Simulation summary

We ran HISS on nitrogen incorporated in place of oxygen in an amorphous oxide of In, Ga and Zn in the atomic ratio 1:1:4 (E_F = E_CBM, chemical potentials from ½N2 and ½O2, O site with bonds of 1.84 Å to Ga, 1.99 and 2.25 Å to Zn and 2.18 Å to In before substitution) (remark: a learned potential made the glass; not checked against measurements, and a related check on crystals missed; one site in one model) and found that its formation energy (charge +1) is 6.75 eV and its formation energy (charge -1) is 3.49 eV.